Computed values

DFT-r2SCAN predicts that a (001)-oriented film of AuCu5 (approx. thickness: 13 Å, orientation: {111} (parent cubic basis), substitution: Zn for outermost Cu) has a vacuum work function of 4.43 eV.